Simulation summary

Calculations on a neutral zirconium monovacancy in ZrMoS2Te2 (P3m1, No. 156) (24-atom cell, from the pure elements) with r2SCAN-L (remark: doubtful: it includes the strain energy of another functional's geometry) yield an energy of formation of 3.73 eV.

Calculations on a neutral sulfur monovacancy (next to 3 Pb) in PbSnS2 (P3m1, No. 156) (36-atom cell, from the pure elements) with HSE06 (remark: doubtful: it includes the strain energy of another functional's geometry) yield an energy of formation of 2.19 eV.